Computed values

When a Zn atom (bonded to 4 O; to 5 O without the defect; 3.47 Å from the defect) at interstitial H (charge -1; as a hydroxyl; nearest metals Zn at 2.2 Å, Zn at 2.2 Å, Zn at 2.6 Å, In at 2.7 Å and In at 2.9 Å) in amorphous In-Zn oxide (In:Zn = 1:2) is calculated with HSE06 on r2SCAN geometries (remark: such values missed their lab check; a learned potential made the glass; it may ionize in a larger cell; metals trap two of the electrons, and in HSE06 such forms are almost never as stable as charge +1), the ⁶⁷Zn quadrupolar coupling constant C_Q is 15.4 MHz.
When a Zn atom (bonded to 5 O; 3.41 Å from the defect) at an O vacancy holding one H (charge -1; as H on metal; the missing O was bonded to 2 In and 2 Zn; nearest metals Zn at 1.9 Å, In at 1.9 Å, Zn at 2.1 Å, In at 2.4 Å and Zn at 2.7 Å) in amorphous In-Zn-O with In:Zn = 1:3 is calculated with LAK on r2SCAN geometries (remark: such values missed their lab check; a learned potential made the glass; it may ionize in a larger cell; metals trap two of the electrons, and in HSE06 such forms are almost never as stable as charge +1), the ⁶⁷Zn quadrupolar coupling constant C_Q is 26.0 MHz.
When a Zn atom (bonded to 4 O at 1.91 to 2.06 Å) (the lower in coupling of 2 such) in non-crystalline In–Ga–Zn oxide with [In]:[Ga]:[Zn] = 1:1:2 (defect-free, quenched sample 7) is calculated with HSE06 on r2SCAN geometries (remark: such values missed their lab check; a learned potential made the glass; the sign means little, as η is near 1), the ⁶⁷Zn quadrupolar coupling constant C_Q is 20.1 MHz.
When a Zn atom (bonded to 3 O and 1 H; to 4 O without the defect; 1.65 Å from the defect) at an O vacancy holding two H (charge +2; as one H on metal and a hydroxyl; the missing O was bonded to 2 Ga and 1 Zn; nearest metals Zn at 1.7 Å, Ga at 1.8 Å, Ga at 3.1 Å, Ga at 3.3 Å and Ga at 3.3 Å) in amorphous Ga-Zn-O with Ga:Zn = 2:1 is calculated with r2SCAN (remark: such values missed their lab check; a learned potential made the glass; includes a lasting rearrangement of the glass; the sign means little, as η is near 1), the ⁶⁷Zn quadrupolar coupling constant C_Q is 11.9 MHz and the asymmetry parameter η of the electric field gradient tensor is 0.90.
We ran r2SCAN on a Zn atom (bonded to 4 O at 1.94 to 2.03 Å) (the higher in coupling of 2 such) in amorphous Ga-Zn-O with Ga:Zn = 1:5 (defect-free, quenched sample 5) (remark: such values missed their lab check; a learned potential made the glass) and found that its ⁶⁷Zn quadrupolar coupling constant C_Q is 23.9 MHz and its asymmetry parameter η of the electric field gradient tensor is 0.58.
When a Zn atom (bonded to 4 O; 1.70 Å from the defect) at an O vacancy (charge +2; the missing O was bonded to 4 Zn; nearest metals Zn at 1.7 Å, Zn at 2.4 Å, Zn at 2.7 Å, Zn at 2.9 Å and In at 3.1 Å) in amorphous In-Zn-O with In:Zn = 1:5 is calculated with r2SCAN (remark: such values missed their lab check; a learned potential made the glass; includes a lasting rearrangement of the glass), the ⁶⁷Zn quadrupolar coupling constant C_Q is 41.8 MHz and the asymmetry parameter η of the electric field gradient tensor is 0.75.
We ran HSE06 on r2SCAN geometries on a Zn atom (bonded to 5 O at 1.97 to 2.34 Å) in amorphous Ga-Zn oxide (Ga:Zn = 1:2) (defect-free, quenched sample 4) (remark: such values missed their lab check; a learned potential made the glass) and found that its ⁶⁷Zn quadrupolar coupling constant C_Q is 11.6 MHz.
When a Zn atom (bonded to 4 O; to 5 O without the defect; 3.76 Å from the defect) at an O vacancy holding one H (charge -1; as H on metal; the missing O was bonded to 2 In and 2 Zn; nearest metals Zn at 1.7 Å, In at 1.8 Å, Zn at 2.0 Å, In at 2.4 Å and In at 3.5 Å) in non-crystalline In–Ga–Zn oxide with [In]:[Ga]:[Zn] = 2:1:3 is calculated with LAK on r2SCAN geometries (remark: such values missed their lab check; a learned potential made the glass; it may ionize in a larger cell; metals trap two of the electrons, and in HSE06 such forms are almost never as stable as charge +1), the ⁶⁷Zn quadrupolar coupling constant C_Q is 15.1 MHz.
When a Zn atom (bonded to 4 O at 1.94 to 2.02 Å) (the lower in coupling of 2 such) in amorphous Ga-Zn-O with Ga:Zn = 1:1 (defect-free, quenched sample 5) is calculated with r2SCAN (remark: such values missed their lab check; a learned potential made the glass), the ⁶⁷Zn quadrupolar coupling constant C_Q is 16.3 MHz and the asymmetry parameter η of the electric field gradient tensor is 0.63.
When a Zn atom (neighbours O at 1.96, 1.98 and 2.03 Å; H at 1.65 Å; nearest metal In at 3.13 Å; 1.65 Å from the defect) at an O vacancy holding one H (charge -1; as H on metal; the missing O was bonded to 2 In and 1 Zn; nearest metals In at 1.5 Å, In at 1.8 Å, Zn at 2.1 Å, Ga at 3.3 Å and Zn at 3.5 Å) in amorphous InGaZnO4 of low density (5.24 g/cm³) is calculated with LAK on r2SCAN geometries (remark: such values missed their lab check; a learned potential made the glass; it may ionize in a larger cell; metals trap two of the electrons, and in HSE06 such forms are almost never as stable as charge +1), the ⁶⁷Zn quadrupolar coupling constant C_Q is 13.7 MHz and the asymmetry parameter η of the electric field gradient tensor is 0.55.
We ran r2SCAN on a Zn atom (bonded to 3 O; to 4 O without the defect; 1.66 Å from the defect) at an O vacancy with one H 2.1 Å away (charge -1; as H on metal; the missing O was bonded to 3 In and 1 Zn; the metals nearest to the vacant site are Zn at 1.7 Å, In at 1.7 Å, In at 2.1 Å, In at 2.6 Å and Zn at 3.6 Å) in amorphous In-Ga-Zn oxide (In:Ga:Zn = 2:1:2) (remark: such values missed their lab check; a learned potential made the glass; it may ionize in a larger cell; metals trap two of the electrons, and in HSE06 such forms are almost never as stable as charge +1) and found that its ⁶⁷Zn quadrupolar coupling constant C_Q is 16.4 MHz and its asymmetry parameter η of the electric field gradient tensor is 0.37.
When a Zn atom (bonded to 4 O; 3.67 Å from the defect) at an O vacancy holding one H (charge -1; as H on metal; the missing O was bonded to 4 In; nearest metals In at 1.7 Å, In at 2.4 Å, In at 2.4 Å, In at 2.8 Å and Zn at 3.4 Å) in amorphous In-Zn-O with In:Zn = 5:1 is calculated with LAK on r2SCAN geometries (remark: such values missed their lab check; a learned potential made the glass; metals trap two of the electrons, and in HSE06 such forms are almost never as stable as charge +1), the ⁶⁷Zn quadrupolar coupling constant C_Q is -24.6 MHz.
When a Zn atom (bonded to 4 O at 1.94 to 2.18 Å) in amorphous In-Zn-O with In:Zn = 2:1 (defect-free, quenched sample 6) is calculated with r2SCAN (remark: such values missed their lab check; a learned potential made the glass), the ⁶⁷Zn quadrupolar coupling constant C_Q is 27.6 MHz and the asymmetry parameter η of the electric field gradient tensor is 0.28.
We ran HSE06 on r2SCAN geometries on a Zn atom (bonded to 4 O; to 5 O without the defect; 2.37 Å from the defect) at an O vacancy (charge 0; the missing O was bonded to 2 In, 1 Ga and 1 Zn; nearest metals In at 1.9 Å, Ga at 2.2 Å, Zn at 2.4 Å, In at 2.8 Å and Ga at 3.5 Å) in non-crystalline In–Ga–Zn oxide with [In]:[Ga]:[Zn] = 2:3:1 (remark: such values missed their lab check; a learned potential made the glass) and found that its ⁶⁷Zn quadrupolar coupling constant C_Q is 32.4 MHz.
We ran r2SCAN on a Zn atom (bonded to 4 O; 3.06 Å from the defect) at interstitial H (charge -1; as a hydroxyl; nearest metals Zn at 2.4 Å, Zn at 2.5 Å, Zn at 2.8 Å, Zn at 2.8 Å and Zn at 2.8 Å) in amorphous In-Zn-O with In:Zn = 1:1 (remark: such values missed their lab check; a learned potential made the glass; it may ionize in a larger cell; metals trap two of the electrons, and in HSE06 such forms are almost never as stable as charge +1) and found that its ⁶⁷Zn quadrupolar coupling constant C_Q is -16.1 MHz and its asymmetry parameter η of the electric field gradient tensor is 0.79.
We ran HSE06 on r2SCAN geometries on a Zn atom (bonded to 4 O at 1.93 to 1.97 Å) in non-crystalline In–Ga–Zn oxide with [In]:[Ga]:[Zn] = 1:1:4 (defect-free, quenched sample 6) (remark: such values missed their lab check; a learned potential made the glass) and found that its ⁶⁷Zn quadrupolar coupling constant C_Q is 6.7 MHz.
We ran LAK on r2SCAN geometries on a Zn atom (bonded to 5 O; 2.66 Å from the defect) at interstitial H (charge +1; as a hydroxyl; nearest metals Zn at 2.3 Å, Ga at 2.5 Å, Ga at 2.6 Å, Zn at 2.7 Å and Ga at 3.1 Å) in non-crystalline In–Ga–Zn oxide with [In]:[Ga]:[Zn] = 1:3:6 (remark: such values missed their lab check; a learned potential made the glass) and found that its ⁶⁷Zn quadrupolar coupling constant C_Q is 11.8 MHz.
We ran HSE06 on r2SCAN geometries on a Zn atom (bonded to 4 O; 2.92 Å from the defect) at an O vacancy holding one H (charge +1; as H on metal; the missing O was bonded to 2 In, 1 Ga and 1 Zn; nearest metals In at 2.0 Å, In at 2.1 Å, Ga at 2.7 Å, Zn at 2.9 Å and Zn at 3.0 Å) in non-crystalline In–Ga–Zn oxide with [In]:[Ga]:[Zn] = 3:2:1 (remark: such values missed their lab check; a learned potential made the glass) and found that its ⁶⁷Zn quadrupolar coupling constant C_Q is 28.8 MHz.
We ran HSE06 on r2SCAN geometries on a Zn atom (bonded to 3 O; to 4 O without the defect; 2.61 Å from the defect) at an O vacancy (charge 0; the missing O was bonded to 3 In and 1 Zn; nearest metals In at 2.1 Å, In at 2.1 Å, Zn at 2.6 Å, In at 2.9 Å and Zn at 3.7 Å) in non-crystalline In–Ga–Zn oxide with [In]:[Ga]:[Zn] = 10:1:1 (remark: such values missed their lab check; a learned potential made the glass) and found that its ⁶⁷Zn quadrupolar coupling constant C_Q is 49.4 MHz.
When a Zn atom (bonded to 4 O; 2.31 Å from the defect) at an O vacancy (charge +2; the missing O was bonded to 1 In, 1 Ga and 1 Zn; nearest metals In at 2.1 Å, Zn at 2.3 Å, Ga at 2.6 Å, Ga at 3.7 Å and Ga at 3.9 Å) in non-crystalline In–Ga–Zn oxide with [In]:[Ga]:[Zn] = 1:2:1 is calculated with LAK on r2SCAN geometries (remark: such values missed their lab check; a learned potential made the glass; the sign means little, as η is near 1), the ⁶⁷Zn quadrupolar coupling constant C_Q is -36.9 MHz.
When a Zn atom (bonded to 4 O; 3.47 Å from the defect) at interstitial H (charge -1; as H on metal; nearest metals In at 1.8 Å, In at 1.9 Å, Zn at 2.7 Å, Zn at 3.0 Å and In at 3.2 Å) in amorphous In-Ga-Zn oxide (In:Ga:Zn = 2:1:1) is calculated with r2SCAN (remark: such values missed their lab check; a learned potential made the glass; usually not the lowest form at this charge), the ⁶⁷Zn quadrupolar coupling constant C_Q is 29.6 MHz and the asymmetry parameter η of the electric field gradient tensor is 0.42.
We ran HSE06 on r2SCAN geometries on a Zn atom (neighbours O at 1.94, 1.95 and 1.97 Å; H at 1.66 Å; nearest metal Zn at 2.77 Å; 1.66 Å from the defect) at an O vacancy holding two H (charge 0; as two H on metals; the missing O was bonded to 2 In and 2 Zn; nearest metals In at 2.1 Å, Zn at 2.3 Å, In at 2.4 Å, Zn at 2.6 Å and Zn at 3.7 Å) in non-crystalline In–Ga–Zn oxide with [In]:[Ga]:[Zn] = 5:1:3 (remark: such values missed their lab check; a learned potential made the glass) and found that its ⁶⁷Zn quadrupolar coupling constant C_Q is 24.6 MHz and its asymmetry parameter η of the electric field gradient tensor is 0.48.